1. second transition state in the aqueous cleavage of the Hf-N bond of Hf(NH2)3-NHHf(NH2)3 (a cluster model of a nitrogen-rich nitride of Hf) by F⁻, 3 further explicit waters, etchant at 1 mol/L, a path on which the metal first binds the new group; at this point: Hf-N breaks: ωB97M-V/SMD//B3LYP-D4 bond order (Wiberg) of the Hf–N linkage to the departing fragment 0.11, IAO partial charge of the central Hf 1.58 e, leaving N atom charge (IAO) -1.01 e
2. second intermediate species formed when an aqueous HF$_2$⁻ ion breaks the hafnium–oxygen bond of the HfO$_2$ model compound Hf(OH)$_3$-OHf(OH)$_3$, 2 further explicit waters, etchant at 1 mol/L, a path on which the metal first binds the new group; at this point: with the bond whole and a new group other than water on the metal: B3LYP-D4/C-PCM distance between the central Hf and the leaving O 2.147 angstrom, hafnium–fluorine distance in the new bond 2.004 angstrom, bond angle between the newly attached and departing groups 179 degrees
3. P in place of one N atom 4.8 Å below the N-terminated ε-TaN(10-11) surface: rev-vdW-DF2 z(P) − z(top atoms of clean surface) -4.78 angstrom, P off-centering distance 0.11 angstrom, nearest-neighbor P–Ta distance 2.25 angstrom, net Bader charge of P -1.16 e, largest atomic displacement in the host lattice 0.29 angstrom
4. 4H-SiC, Co$_\text{i}$: r²SCAN with HSE06 band edges (remark: a lower state may be missing; less sure for a partly filled d or f shell; the host's gap may be too narrow) (+2/+1) charge transition level above the VBM 0.33 eV, (+2/+1) charge transition level below the CBM 2.81 eV
5. MoOF$_3$(ads) → MoOF$_2$(ads) + F(ads) on the Mo(111) surface: harmonic transition-state theory on r²SCAN+rVV10//rev-vdW-DF2 (remark: the same calculation in rev-vdW-DF2 missed its lab check on barriers; no saddle was found on the path) log10 of the reverse rate coefficient in s⁻¹ per surface site at 300 °C, for unit coverages of the reacting species 9.0
6. monoclinic ZrO$_2$, Cu$_\text{Zr}$, charge +2, spin 3/2, about C1 symmetry, nucleus: Zr with 7 O at 2.04 to 2.36 Å, 2.36 Å from the atom with the most spin: PBEsol on HSE06 geometries (remark: a lower, rearranged state exists; the ground state is unsure) local spin population from Voronoi analysis -0.014 electrons
7. molecular N$_2$ at an interstitial site in a-In$_2$O$_3$, vs. gas-phase N$_2$, Fermi level set to the CB edge, site by a void, relaxed structure for q = 0: N$_2$ molecule, zero metal coordination on each N: HSE06 (relaxed in HSE06) (remark: a learned potential made the glass; not checked against measurements; without dispersion; one site in one model) formation energy of the defect in the 0 charge state 1.68 eV
8. diamond cubic Si (Fd-3m), interstitial Ta, charge +2, spin 3/2, about Td symmetry, nucleus: Si with 4 Si at 2.35 to 2.36 Å, 4.54 Å from the atom with the most spin, mean of 12 alike: hybrid DFT (HSE06) (remark: sensitive to the k-mesh; the isotropic part lacks core polarization) ²⁹Si Fermi contact term -1.87 MHz, anisotropic ²⁹Si hyperfine constant b (A∥ = a + 2b) 0.11 MHz
9. Al(C$_2$H$_5$)(ads) on RuAl(100) with Al termination: optB88-vdW//rev-vdW-DF2 (remark: the same calculation in rev-vdW-DF2 missed its lab check) formation energy referenced to solid Al and gas-phase CH$_4$ and H$_2$ 1.65 eV
10. gas-phase dissociation AsPhCl2⁺ → AsCl2 + Ph⁺: ωB97M-V//ωB97X-D3(BJ) (remark: not checked against measurements) ΔE$_{diss}$(0 K) 2.11 eV
11. cubic Ni (#225), under (001)[100] shear, all other stress components relaxed: DFT-PBEsol min. phonon freq. (10.5% shear strain, small-supercell q-points, excl. Γ acoustic modes, imaginary if < 0) 2.30 THz
12. gaseous Ti(NMe2)(OH)2⁻, singlet, anion of: (dimethylamido)dihydroxotitanium: ωB97X-D3(BJ) (remark: a ground state's spin is unsure) Ti Hirshfeld charge 0.06 e, partial charge of the N(CH₃)₂ ligand by Hirshfeld partitioning -0.36 e, Hirshfeld charge per hydroxo ligand -0.35 e
13. amorphous In-Ga-Zn oxide (In:Ga:Zn = 1:3:6), hydroxyl's H at interstitial H (charge +1): LAK on r²SCAN geometries (remark: such values missed their lab check, which had only other elements; a learned potential made the glass; some sites aren't minima in HSE06; some sites include a lasting rearrangement of the glass) absolute ²H quadrupole coupling constant C_Q, averaged over 15 sites 0.229 MHz, ²H quadrupole coupling e²qQ/h (C_Q), smallest magnitude among 15 sites 0.134 MHz, highest absolute value of C_Q(²H) across 15 sites 0.306 MHz, 1σ spread in the magnitude of C_Q(²H) across 15 sites 0.060 MHz, unsigned quadrupolar coupling C_Q of the ²H nucleus, average of the 3 sites where its oxygen atom has bonds to 1 Ga and 1 Zn 0.256 MHz, unsigned quadrupolar coupling C_Q of the ²H nucleus, average of the 3 sites where its oxygen atom has bonds to 1 In and 2 Zn 0.209 MHz
14. TiN(111) bearing a full monolayer of O on the next N sites, one third of them capped with H, vs. amorphous SiO$_2$ at 4.1 OH/nm², initial uptake of MoCl5 after the inhibitor acetic acid (100 Pa; a full layer wherever it stays), precursor pressure of 10 Pa: transition-state theory on r²SCAN+rVV10 (no better than guessing on published processes) (remark: this method missed its lab check on sticking probabilities; first steps on ideal surfaces, not a film's selectivity; one patch of a glass that a learned potential made; the limits are for a further step that takes 1 s or no time; the slab has a lower form; this approach missed its lab check on selectivity; uptake on oxidised TiN is rough) lower limit of log10 of the uptake rate on oxidised TiN over that on SiO$_2$ at 250 °C 11.1, log10(r$_{ox}$-TiN/r_SiO$_2$) upper bound (250 °C) 17.7
15. amorphous Si$_2$N$_2$O (1.7 NH$_2$/nm², 3.4 OH/nm², 3.4 NH/nm²), reaction N-H* + RuO4 → N-RuO3(OH)*, 1.18 nm² surface unit cell: optB88-vdW//r²SCAN+rVV10 (remark: not checked against measurements; its edge-sharing tetrahedra may be unusually reactive; one patch of a glass that a learned potential made; the slab has a lower form) reaction energy from the separated reactants to the adsorbed products 0.27 eV
16. TaCl5 adsorbed on amorphous Si3N4 with 4.3 NH2 and 4.3 NH per nm², coverage 0.86 per nm², intact: r²SCAN+rVV10 (remark: one small patch, and a learned potential made the glass; the surface is metastable, as it has a lower form; a bond of the surface opens) net atoms-in-molecules (Bader) charge on the adsorbate -0.36 e, ΔE$_{vac}$ on adsorption 1.87 eV
17. cubic Cu$_2$O (#224), W$_\text{Cu}$: hybrid DFT (HSE06) (remark: spin-orbit coupling matters here, and is left out; less sure for a partly filled d or f shell) (+1/0) charge transition level above the VBM 1.02 eV, (+1/0) charge transition level below the CBM 1.01 eV, (0/-1) charge transition level above the VBM 1.37 eV, (0/-1) charge transition level below the CBM 0.67 eV
18. bare (0001)-oriented cobalt surface, ordered monolayer of the alcohol C4H10O (R-OH → RO* + ½ H2, R = butyl), 4.76 molecules/nm², 1 per cell: optB88-vdW on rev-vdW-DF2 geometries (remark: not checked against measurements) reaction energy per molecule relative to the uncoated surface and gas-phase molecules (negative = favorable) -1.17 eV
19. dissociation of SiH$_3$OCH(CH$_2$N(CH$_3$)$_2$)(CH$_3$)* into SiH$_2$OCH(CH$_2$N(CH$_3$)$_2$)(CH$_3$)* and H* on Cu(111): RPBE//rev-vdW-DF2 (remark: it probably has a faster way to split; DFT didn't follow the whole path; the reactant is unbound in this method, so this means little) activation energy from the adsorbed reactant 0.56 eV
20. cubic BN (#216), Be$_\text{B}$: r²SCAN with HSE06 band edges + a polaron self-interaction correction (remark: may be too deep; the host's gap may be too narrow; this method missed its lab check) (0/-1) charge transition level above the VBM 0.62 eV, (0/-1) charge transition level below the CBM 5.17 eV [experiment: BN (zinc blende, F-43m): defect level above the valence band = 0.3 eV (for Be, acceptor, activation energy, electrical measurements)]
21. reaction Ru(cod)* → Ru* + cod* on Ru(0001), cod: 1,5-cyclooctadiene: rev-vdW-DF2 (remark: this method puts whole depositions too far uphill) reaction energy with each species adsorbed separately -0.14 eV
22. a-Al$_2$O$_3$ with a surface OH coverage of 7.2 per nm², reaction O-H* + GaMe3 → O-GaMe2* + CH4 (GaMe3 = trimethylgallium) at a full inhibitor layer of aniline (bound by aniline + OH* → C6H6N* + H2O; 4.5 per nm²), less one molecule per cell,, 1.11 nm² supercell, gas pressure 10 Pa: transition-state theory on rev-vdW-DF2//r²SCAN+rVV10 (remark: not checked against measurements; a higher saddle may lie on the way; one patch of a glass that a learned potential made; the slab has a lower form; with estimated vibrations) Arrhenius E$_a$ of the reaction from the adsorbed state at 250 °C 1.19 eV, base-10 logarithm of the unimolecular rate constant from the adsorbed state in s⁻¹ at 250 °C -2.9, common logarithm of the rate coefficient for the reverse process (per second) at 250 °C -4.1, log10 of the reactive sticking probability at 250 °C -12.7
23. Cu_2 cluster on H-terminated Si$_{0.5}$Ge$_{0.5}$(100)-(2×1) (one H per dimer atom), minimum-energy configuration found, non-reacted with the surface: HSE06+D3(BJ)//r²SCAN+rVV10 (remark: the same calculation in r2SCAN+rVV10 missed its lab check; an atom lies within the surface; includes the cost of raising sunken adatoms to the surface; rests on an intact structure that is metastable against reacting with the surface) E$_b$ = [n E$_{adatom}$/slab − E$_{cluster}$/slab − (n − 1) E$_{slab}$]/n 0.45 eV, energy required to detach a single atom from the cluster onto the bare surface as an isolated adatom 0.89 eV
24. cubic Rh (#225), freestanding 0.76-nm-thick (100)-oriented thin film, 4 monolayers, 300 K, transport along [011]: PBEsol on rescaled r²SCAN geometries (remark: not checked against measurements; functionals differ widely on its moments) width-normalised Sharvin conductance G$_{Sh}$/W 23.8 G₀/nm, Sharvin conductance per unit area 2.44 ×10¹⁵ S/m², conductance per unit cross section relative to bulk in the ballistic limit 1.05, fraction of bulk conductivity at the same constant scattering time 0.689